| formula | symmetry | theory | computed widest gap near the Fermi level [eV] | computed gap between filled and empty levels [eV] |
|---|---|---|---|---|
| YScIn2N4 | Cmmm | DFT-HSE06 | 0.911 | 0.911 |